orthorhombic Co₂In₂Ga (space group Immm) was studied in r2SCAN, where its distance between nearest cobalt atoms equals 2.37 angstrom, its Co–Ga nearest-neighbor distance equals 2.38 angstrom and its Co–In nearest-neighbor distance equals 2.78 angstrom.

monoclinic Na₃PaNp₂N₆ (space group C2/m) was studied in r2SCAN, where its Np–N nearest-neighbor distance equals 2.03 angstrom, its Pa–N nearest-neighbor distance equals 2.14 angstrom and its Na–N nearest-neighbor distance equals 2.56 angstrom.

tetragonal Pt₅AlSn (space group P4/mmm) was studied in r2SCAN, where its Pt–Al nearest-neighbor distance equals 2.73 angstrom, its distance between nearest platinum atoms equals 2.73 angstrom and its Pt–Sn nearest-neighbor distance equals 2.73 angstrom.

Within r2SCAN+rVV10, trigonal Cs₃U₂NpS₉ (space group P3̄m1) is found to have a U–S nearest-neighbor distance of 2.55 angstrom, a Np–S nearest-neighbor distance of 2.67 angstrom and a Cs–S nearest-neighbor distance of 3.68 angstrom.

Within r2SCAN, orthorhombic Y₆Al₂Sb (space group Immm) is found to have a distance between nearest aluminum atoms of 2.60 angstrom, an Y–Al nearest-neighbor distance of 2.98 angstrom and an Y–Sb nearest-neighbor distance of 3.23 angstrom.

cubic HfTiMoCo (space group F4̄3m) was studied in r2SCAN, where its Hf–Mo nearest-neighbor distance equals 2.72 angstrom and its Ti–Co nearest-neighbor distance equals 2.72 angstrom.

Within r2SCAN+rVV10, Ca2As (space group Fm-3m) is found to have a Ca–As nearest-neighbor distance of 3.01 angstrom.

rhombohedral Ti₃IrTe₈ (space group R3̄m) was studied in r2SCAN+rVV10, where its Ir–Te nearest-neighbor distance equals 2.70 angstrom and its Ti–Te nearest-neighbor distance equals 2.76 angstrom.

Within r2SCAN, cubic VIr₇ (space group Fm3̄m) is found to have a distance between nearest iridium atoms of 2.71 angstrom and a V–Ir nearest-neighbor distance of 2.71 angstrom.

Within r2SCAN, monoclinic NaPb₂NpO₆ (space group P2₁/c) is found to have a Np–O nearest-neighbor distance of 1.91 angstrom, a Pb–O nearest-neighbor distance of 2.34 angstrom and a Na–O nearest-neighbor distance of 2.39 angstrom.

tetragonal ZrTi₂Ir₃ (space group P4/mmm) was studied in r2SCAN, where its Ti–Ir nearest-neighbor distance equals 2.61 angstrom and its Zr–Ir nearest-neighbor distance equals 2.95 angstrom.

orthorhombic KScCl₄ (space group Pbcn) was studied in r2SCAN+rVV10, where its Sc–Cl nearest-neighbor distance equals 2.40 angstrom and its K–Cl nearest-neighbor distance equals 3.05 angstrom.